Simulation summary

1. heterostructure of monolayer SnSe2 on polar monolayer CuBiP2Se6, √3×√3 SnSe2 on the Cu side of the 1×1 polar layer, rotated 30°, polar layer strained to match and polarized toward the interface: HSE06 on r2SCAN+rVV10 geometries (remark: not checked against measurements) valence band maximum relative to the vacuum above (at 0.50 of the way from Γ to M in the supercell's folded zone) -6.151 eV, share of the valence band maximum on layer 1 from the bottom 96 %, share of the valence band maximum on layer 2 from the bottom 4 %, conduction band minimum relative to the vacuum above (at M in the supercell's folded zone) -5.044 eV, share of the conduction band minimum on layer 1 from the bottom 4 %, share of the conduction band minimum on layer 2 from the bottom 96 %
2. Pt adatom at a close-packed Ir(100) step: transition-state theory on r2SCAN+rVV10 (remark: this method missed its lab check on barriers) rate per path of hopping on the terrace (25 °C) 6.3e-06 s⁻¹, rate per path of hopping on the terrace (100 °C) 0.021 s⁻¹, rate per path of hopping on the terrace (250 °C) 210 s⁻¹, rate per path of hopping on the terrace (400 °C) 35000 s⁻¹
3. ScF3(100) at its fivefold site, reaction Sc(CH3COO)* + F* + CH3COOH(g) → Sc(CH3COO)2* + HF(g) at a top Sc atom (originally bonded to 5 F), 1.62 nm² cell: r2SCAN+rVV10 (remark: not checked against measurements; a state may be metastable; includes a rearrangement of the surface) reaction energy of the ligand's uptake -0.23 eV
4. Pd2Si (P-62m), copper incorporated on the palladium sublattice (Cu_{Pd}), most stable of the symmetry-inequivalent sites: PBEsol on r2SCAN geometries (remark: not checked against measurements) solution energy (against bulk Cu and bulk Pd) 0.89 eV
5. cyclo-CCH(O)CHCHCH adsorbed on Cu(111): rev-vdW-DF2 (remark: this method missed its lab check) formation energy (against H2O(g), CH4(g) and H2(g)) 7.45 eV
6. Mg-W codoped zincblende GaN with 6.25% and 2.08% of the cations replaced, respectively, stress-free, Ga44Mg3WN48 SQS supercell, one configuration: LDA (remark: not checked against measurements) lattice constant a 4.476 Å
7. one Se atom on free-standing monolayer 1H-MoS2 with two S vacancies, one in each face and as close as they can be: RPBE-D3(0) on r2SCAN+rVV10 geometries (remark: barely checked against measurements) binding energy (at its deepest site, against the free atom, positive if bound) 4.76 eV, energy relative to an adatom on the pristine sheet (at its deepest site) -3.24 eV
8. TaC (Fm-3m), freestanding 1.93 nm (111) film, thickness 15 atomic layers, two Ta-terminated surfaces, T = 300 K, I ∥ [1-21]: r2SCAN (remark: not checked against measurements) ballistic conductance per width 12.6 G₀/nm, ballistic conductance per cross-sectional area 0.505 ×10¹⁵ S/m², ratio to the bulk's ballistic conductance per area 0.456, ratio to the bulk's conductivity (at the same constant relaxation time) 0.251
9. P on N's site beside a vacancy of N in free-standing monolayer h-BN: rev-vdW-DF2 (remark: the conduction band edge is a weakly bound state; such values missed their lab check) transition level below conduction band (+1/0) 3.35 eV, transition level below conduction band (0/-1) 1.29 eV
10. amorphous In-Ga oxide (In:Ga = 1:5), O atom (bonded to 1 In and 2 Ga; 3.93 Å from the defect) at an O vacancy (charge 0; the missing O was bonded to 1 In and 2 Ga; nearest metals Ga at 1.4 Å, In at 2.0 Å, Ga at 2.7 Å, Ga at 2.9 Å and Ga at 3.3 Å): HSE06 on r2SCAN geometries (remark: such values missed their lab check; a learned potential made the glass) quadrupole coupling C_Q of ¹⁷O 5.98 MHz
11. 6-atom titanium cluster supported on β-Si3N4(10-10) bearing 4.5 NH2 and 4.5 NH per square nanometre, most stable three-dimensional or standing geometry: r2SCAN+rVV10 (remark: may include a change of the surface itself) shortest Ti-Ti distance within the cluster 2.42 Å, shortest distance to a surface N atom 2.14 Å, net Bader charge on the cluster 1.30 e, net Hirshfeld spin moment on the cluster 4.1 μB, adhesion energy against the free cluster frozen in this shape (positive if bound) 4.45 eV
12. Co (P63/mmc), [0001] tensile test at a constant confining pressure of 4 GPa, other stresses relaxed, stress and strain measured from the hydrostatically compressed state: RPBE (remark: past the first instability in PBEsol) true tensile stress (at 12.5% tensile strain) 29.2 GPa, true tensile stress (at 15% tensile strain) 31.9 GPa, true tensile stress (at 17.5% tensile strain) 33.8 GPa, true tensile stress (at 20% tensile strain) 35.0 GPa, true tensile stress (at 22.5% tensile strain) 35.8 GPa, true tensile stress (at 25% tensile strain) 36.1 GPa
13. TiB2 (P6/mmm), Bi migration by the vacancy mechanism, on Ti's site, paired with a vacancy of Ti: RPBE on r2SCAN geometries (remark: the same calculation in r2SCAN missed its lab check; may not be converged with the cell's size; an upper bound) activation energy of diffusion at a fixed vacancy concentration 4.66 eV
14. OsAl (Pm-3m), freestanding 0.42 nm (110) film, 2 atomic layers thick, [1-10] transport direction, T = 300 K: PBEsol on rescaled r2SCAN geometries (remark: not checked against measurements) ballistic conductance per width 7.09 G₀/nm, ballistic conductance per cross-sectional area 1.30 ×10¹⁵ S/m², ratio to the bulk's ballistic conductance per area 0.947, ratio to the bulk's conductivity (at the same constant relaxation time) 0.528
15. dimerized Si(100)-(2×1) with one terminal Si-H bond per dimer atom, etch step (*Si)2(*SiH)SiBr + HBr(g) → (*Si)(*SiH)SiBr2 + *SiH (HBr breaking the Si-Si back bond), supercell cross-section 1.18 nm²: r2SCAN+rVV10 zero-point correction to the adsorption energy before reaction 0.02 eV, zero-point correction to the reaction energy (from the separated reactants to the product) 0.06 eV
16. CH3(ads) on Al3Ti(110) (Al-term., 5.7 Al(CH3)/nm² preadsorbed), cell cross-section 1.4 nm^2: RPBE//rev-vdW-DF2 (remark: the same calculation in rev-vdW-DF2 missed its lab check on clean surfaces; the layer rearranges into a lower form than its reference; the search may have missed a lower arrangement of the layer) adsorption energy (negative if bound) -1.42 eV, change in adsorption energy from the clean surface (positive if weaker) 0.19 eV
17. GaN, arsenic–manganese defect pair (As_{N}–Mn_{Ga}), charge -1, spin 5/2, about C3v symmetry, nucleus: Mn with 3 N at 2.05 Å and 1 As at 2.35 Å, part of the defect and with the most spin: HSE06 net spin on the atom (in its Voronoi cell) 4.467 electrons, net s spin on the atom (in its PAW sphere) 0.031 electrons, net p spin on the atom (in its PAW sphere) 0.070 electrons, net d spin on the atom (in its PAW sphere) 4.211 electrons
18. initially bare Si-Co-Si-trilayer-terminated CoSi2(111) after adsorption of 3.6 S per nm², removal of one surface atom as Co(g), 1.10 nm^2 surface supercell: rev-vdW-DF2//r2SCAN+rVV10 (remark: not checked against measurements; a rebuilt layer, which a real surface needn't reach; an upper bound) removal energy (at the easiest site found, with any ligands taken from the surface) 6.08 eV
19. amorphous In-Ga-O with In:Ga = 1:1, Ga atom (bonded to 4 O; 3.96 Å from the defect) at interstitial H (charge +1; as a hydroxyl; nearest metals Ga at 2.4 Å, Ga at 2.7 Å, In at 2.8 Å, In at 2.8 Å and In at 2.8 Å): LAK on r2SCAN geometries (remark: such values missed their lab check; a learned potential made the glass) quadrupole coupling C_Q of ⁷¹Ga -26.0 MHz
20. amorphous In-Zn-O with In:Zn = 1:3, In atom (with a share of the trapped electrons; neighbours O at 2.11, 2.21, 2.30 and 2.38 Å; nearest metal Zn at 2.86 Å; 1.42 Å from the defect) at an O vacancy with one H 4.1 Å away (charge -1; as H on metal; the missing O was bonded to 1 In and 3 Zn; the metals nearest to the vacant site are In at 1.4 Å, Zn at 1.8 Å, Zn at 2.1 Å, Zn at 2.7 Å and Zn at 3.3 Å): r2SCAN (remark: a learned potential made the glass; it may ionize in a larger cell; metals trap two of the electrons, and in HSE06 such forms are almost never as stable as charge +1) gain of s electrons in the atom's sphere (relative to the same atom without the defect) 0.11
21. wurtzite GaN with In on 16.7% of the cation sites, (0001) film at +2% biaxial strain, one quasi-random Ga40In8N48 cell, uniform polarization reversal through the layered hexagonal structure: HSE06 on r2SCAN+rVV10 geometries (remark: not checked against measurements) switching barrier 463.5 meV per formula unit
22. AlAs, zinc incorporated on the aluminum sublattice (Zn_{Al}), charge -1, atom: As with 3 Al at 2.43 Å and 1 Zn at 2.46 Å, 2.5 Å from the defect: r2SCAN ΔSCF (remark: such values missed their lab check; one k-point can split like atoms by about 0.3 eV) core-level As 3d binding-energy shift (relative to the perfect crystal) -0.64 eV, initial-state part of the As 3d shift (relative to the perfect crystal) -0.61 eV, final-state (screening) part of the As 3d shift (relative to the perfect crystal) -0.03 eV
23. Ge, substitutional magnesium (Mg_{Ge}), at the measured lattice, charge -1, spin 1/2, about Cs symmetry, nucleus: Ge with 3 Ge at 2.42 Å and 1 Mg at 2.57 Å, with the most spin: HSE06 (remark: not fully relaxed; probably depends on the cell's size; sensitive to the k-mesh; the isotropic part lacks core polarization) principal ⁷³Ge hyperfine value (smallest in size) -5.63 MHz, principal ⁷³Ge hyperfine value (middle in size) -5.86 MHz, principal ⁷³Ge hyperfine value (largest in size) -44.7 MHz
24. bimolecular gas-phase exchange NbF5 + BBr3 → NbBrF4 + BBr2F: ωB97M-V//ωB97X-D3(BJ) Eckart tunneling factor at the highest transition state (100 °C) 1, Eckart tunneling factor at the highest transition state (200 °C) 1, Eckart tunneling factor at the highest transition state (300 °C) 1, Eckart tunneling factor at the highest transition state (400 °C) 1